- hydroxylated wz-ZnO(10-10) surface bearing 3.0 terminal and 3.0 bridging OH plus 3.0 H2O per nm², reaction O-H* + Ti(OiPr)4 → O-Ti(OiPr)3* + iPrOH (first ligand exchange), surface cell area 1.34 nm²: r²SCAN+rVV10 (remark: crowded by its periodic images) Bader charge of the reacting H atom at the transition state 0.64 e, Bader charge of the reacting Ti atom at the transition state 2.31 e
- hydroxylated cubic bixbyite In2O3(111) with 3.4 bridging OH groups per nm², reaction O-H* + In(EtCp) → O-In* + EtCpH (first ligand exchange), surface cell area 1.78 nm²: r²SCAN+rVV10 Bader charge of the reacting H atom at the transition state 0.34 e, Bader charge of the reacting In atom at the transition state 0.72 e